Calculated properties

Calculations on a (100)-oriented HgC4N2H4Br2 surface (C2/m) (17.9 Å slab) with MS2 yield a valence band maximum below the vacuum level of 5.90 eV.

With r2SCAN, we obtain for In5N2P3 (Cm) a unit-cell edge length a of 13.07 Å, a lattice parameter b of 3.913 Å and a unit-cell edge length c of 9.583 Å.

With LDA, we obtain for In3Te (R-3m) an electronic DOS in a window of about ±0.4 eV centered on the Fermi energy of 0.426 states/eV per atom.

Calculations on the (110) surface of Y2RuCo (Fm-3m) (9.4 Å film) with r2SCAN yield an electronic DOS in a window of about ±0.2 eV centered on the Fermi energy of 0.642 states/eV per atom, a spin polarization around the Fermi energy of -18.86 % and a maximum site-projected spin moment of 1.682 μ_B.

With r2SCAN, we obtain for Rh4PdAl5 (P4/mmm) a mean atomic volume of 13.4 A^3/atom.

With LDA, we obtain for Li incorporated on the Mo sublattice in 2H-MoTe2 (1/8 substitution) (remark: doubtful: it includes the strain energy of another functional's geometry) a substitution energy of 1.93 eV.

With PBEsol, we obtain for NiCu2Sn2Sb2 (Cm) (remark: doubtful: the cell and its end members may not have kept one structure) a ΔH_mix relative to NiCu2Sn4 (R-3m) and NiCu2Sb4 (R-3m) of 17.89 meV per atom.

Calculations on PtPd14Cu (Amm2) with HISS yield an electronic DOS in a window of about ±0.4 eV centered on the Fermi energy of 1.021 states/eV per atom.

Calculations on a (010) film of MgCdZn3Te5 (thickness t ≈ 9 Å (ordered-cell indices), O substitution at the outermost Te sites) with HISS yield a valence band maximum below the vacuum level of 6.01 eV.

Calculations on a neutral As vacancy (site 2 of 3) in Ga6As5Sb (Pmm2) (24-atom cell) with AM05 (remark: doubtful) yield a M_tot per cell of 0.000 μ_B and a maximum site-projected spin moment of 0.000 μ_B.

With r2SCAN, we obtain for Co incorporated on the Ir sublattice (4-fold site) in Hf3Ir5B2 (P4/mbm) (1/20 substitution) a substitution energy of 0.27 eV.

Calculations on Ag2Cr2SiS6 (C2/m) with PBEsol (remark: not the ground state) yield a maximum site-projected spin moment of 2.688 μ_B.

With HSE06, we obtain for a neutral I-on-Pd antisite in Rb2PdI6 (I4/m) (36-atom cell) (remark: doubtful) a M_tot per cell of 1 μ_B.

With PBEsol, we obtain for In5Ga2PSb6 (R3m) a unit-cell edge length a of 4.466 Å and a unit-cell edge length c of 76.65 Å.

With r2SCAN, we obtain for the (10-10) surface of TaAu5 (P-62m) (17.1 Å film) a workfunction of 5.18 eV.

Calculations on the (010) surface of K2AgAuS2 (C2/m) (9.5 Å film) with HSE03 yield an EA of 2.15 eV.

Calculations on In incorporated on the Ag sublattice (10-fold site) in Ag3Te2 (P2) (1/18 substitution) with PET-OMat-S (machine-learned potential) yield a substitution energy of -0.43 eV.

Calculations on Bi incorporated on the Te sublattice (next to 2 Ba, 1 Ca and 3 Sr) in BaSr2CaTe4 (P2/m) (1/16 substitution) with r2SCAN yield a substitution energy of 2.91 eV.

Calculations on the (101) surface of Mo2Ni (I4/mcm) (9.2 Å film) with LDA yield a workfunction of 4.86 eV.

Calculations on a (001)-oriented YAuSi surface (Pnma) (3.9 Å slab) with PBEsol yield a surface energy per unit area of 1.55 J/m^2.

With r2SCAN, we obtain for Ta substituting for Hf in Hf4InSn (P4/mcc) (1 in 16) an electronic DOS in a window of about ±0.4 eV centered on the Fermi energy of 0.585 states/eV per atom.

Calculations on La3Li3Sb4 (I-43d) with r2SCAN yield a mean atomic volume of 25.5 A^3/atom.

With PBEsol+D3(BJ)+U, we obtain for a (110)-oriented ordered Mg0.25Zn0.75O surface (Cmcm) (11.0 Å slab) (remark: doubtful: it includes the strain energy of another functional's geometry) a surface energy per unit area of 1.05 J/m^2.

Calculations on a neutral O vacancy (6-fold site) in Mg6AlO8 (Fm-3m) (relative to the pure elements, supercell of 60 atoms) with MACE-MPA-0 (machine-learned potential) yield an energy of formation of 1.42 eV.

Calculations on Ti substituting for Sc in YScAl2N4 (P2/m) (1 in 4) with PBEsol (remark: doubtful) yield a M_tot per cell of 0.156 μ_B and a maximum site-projected spin moment of 0.047 μ_B.

Calculations on a (100)-oriented Ti2RuNiGe2 surface (Pmn21) (7.6 Å slab) with HSE03 yield an electronic DOS in a window of about ±0.2 eV centered on the Fermi energy of 0.546 states/eV per atom.

With PBEsol, we obtain for Te substituting for S in Pd2AgS3 (P-3m1) (1 in 18) a substitution energy of 0.34 eV.

Calculations on the (11-20) surface of Zn2In2O5 (R3m) (3.4 Å film) with HSEsol+SOC yield an EA of 4.22 eV.

Calculations on the (110) surface of NaAlF4 (Cmcm) (3.5 Å film) with vdW-DF-cx yield a calculated min. direct gap of 6.242 eV.

Calculations on Sn incorporated on the As sublattice (site 4 of 4) in In3Al2PAs4 (Imm2) (1/20 substitution) with HSE06 (remark: doubtful) yield a M_tot per cell of 1 μ_B.

With HSE06, we obtain for a (001)-oriented HfPtPd2 surface (Cmcm) (9.2 Å slab) a calculated electronic band gap of 0.00 eV.

With PBEsol, we obtain for a (111)-oriented WIr3 surface (Pm-3m) (4.5 Å slab) an electronic DOS in a window of about ±0.2 eV centered on the Fermi energy of 1.136 states/eV per atom.